First-principles data

r2SCAN run on amorphous InGaZnO4, Zn atom (bonded to 4 O at 1.88 to 2.20 Å), defect-free, quenched sample 5 (remark: such values missed their lab check; a learned potential made the glass) finished: nuclear quadrupole coupling constant C_Q of ⁶⁷Zn = 33.4 MHz, EFG asymmetry parameter η = 0.87
r2SCAN run on amorphous In-Ga-Zn-O (In:Ga:Zn = 1:1:4), Zn atom (bonded to 5 O; to 4 O without the defect; 3.55 Å from the defect) at an O vacancy (charge +2; the missing O was bonded to 1 Ga and 3 Zn; nearest metals Zn at 2.2 Å, Zn at 2.4 Å, Ga at 2.4 Å, Zn at 2.6 Å and Ga at 3.1 Å) (remark: such values missed their lab check; a learned potential made the glass) finished: nuclear quadrupole coupling constant C_Q of ⁶⁷Zn = -37.8 MHz, EFG asymmetry parameter η = 0.74
r2SCAN run on amorphous In-Ga-Zn-O (In:Ga:Zn = 1:1:2), Zn atom (bonded to 4 O; 3.21 Å from the defect) at an O vacancy holding two H (charge +2; as one H on metal and a hydroxyl; the missing O was bonded to 3 In and 1 Zn; nearest metals Zn at 1.9 Å, In at 2.0 Å, In at 2.3 Å, In at 2.9 Å and Zn at 3.7 Å) (remark: such values missed their lab check; a learned potential made the glass; the sign means little, as η is near 1) finished: nuclear quadrupole coupling constant C_Q of ⁶⁷Zn = 11.1 MHz, EFG asymmetry parameter η = 0.97
r2SCAN run on amorphous In-Ga-Zn-O (In:Ga:Zn = 2:1:1), Zn atom (bonded to 4 O; 2.62 Å from the defect) at interstitial H (charge -1; as a hydroxyl; nearest metals In at 2.4 Å, In at 2.6 Å, Zn at 2.6 Å, In at 2.6 Å and In at 3.3 Å) (remark: such values missed their lab check; a learned potential made the glass; it may ionize in a larger cell; metals trap two of the electrons, and in HSE06 such forms are almost never as stable as charge +1; the sign means little, as η is near 1) finished: nuclear quadrupole coupling constant C_Q of ⁶⁷Zn = -16.9 MHz, EFG asymmetry parameter η = 0.90
r2SCAN with semicore states run on amorphous ternary oxide containing indium and zinc in a mole ratio of 1 to 3, Zn atom (bonded to 4 O at 1.94 to 2.00 Å), quenched sample no. 3, free of defects (remark: such values missed their lab check; a learned potential made the glass) finished: nuclear quadrupole coupling constant C_Q of ⁶⁷Zn = 17.9 MHz
HSE06 on r2SCAN geometries run on amorphous In-Ga-Zn oxide (In:Ga:Zn = 5:1:6), Zn atom (neighbours O at 1.85, 1.96, 1.98 and 2.33 Å; nearest metal In at 2.70 Å; 2.7 Å from the defect) at an O vacancy (charge +2; the missing O was bonded to 3 In and 1 Zn; nearest metals In at 2.4 Å, In at 2.5 Å, Zn at 2.7 Å, In at 2.9 Å and Zn at 3.1 Å) (remark: such values missed their lab check; a learned potential made the glass) finished: nuclear quadrupole coupling constant C_Q of ⁶⁷Zn = 40.8 MHz, EFG asymmetry parameter η = 0.56
HSE06 on r2SCAN geometries run on amorphous In-Ga-Zn-O (In:Ga:Zn = 3:1:2), Zn atom (bonded to 4 O at 1.91 to 2.21 Å), quenched sample no. 1, free of defects (remark: such values missed their lab check; a learned potential made the glass) finished: nuclear quadrupole coupling constant C_Q of ⁶⁷Zn = -18.2 MHz
r2SCAN with semicore states run on amorphous Ga-Zn oxide (Ga:Zn = 1:5), Zn atom (bonded to 4 O at 1.89 to 2.13 Å) (the lower in coupling of 2 such), defect-free, quenched sample 1 (remark: such values missed their lab check; a learned potential made the glass) finished: nuclear quadrupole coupling constant C_Q of ⁶⁷Zn = 27.9 MHz